We ran HSE06 + SOC on AuAsO3 [C2/m] and found that its undoped Seebeck coefficient (300 K) is -208 μV/K, its undoped Seebeck coefficient (600 K) is -124 μV/K and its undoped Seebeck coefficient (900 K) is -97 μV/K.
When Sr2ZnBiP [P2_1/m] is calculated with r2SCAN + SOC (remark: The undoped crystal's own electrons and holes change the coefficient by 10 μV/K or more up to 10¹⁸ per cm³ at 600 K and up to 10¹⁹ at 900 K, and the second set's often at heavier doping and lower temperature too. Those values hang on the gap, and on giving electrons and holes the same relaxation time. r2SCAN usually makes a gap too narrow. HSE06 gives these bands a gap of 0.68 eV), the undoped Seebeck coefficient (best conducting, 300 K) is 626 μV/K, the undoped Seebeck coefficient (best conducting, 600 K) is 322 μV/K, the undoped Seebeck coefficient (best conducting, 900 K) is 219 μV/K, the undoped Seebeck coefficient (second, 300 K) is -68 μV/K, the undoped Seebeck coefficient (second, 600 K) is -86 μV/K and the undoped Seebeck coefficient (second, 900 K) is -78 μV/K.